Simulation summary

1. rhombohedral VBO4 (R-3, No. 148), temperature: 800: PET-MAD corrected by r2SCAN, by classical dynamics average linear CTE (300–800 K) -4.1 10⁻⁶/K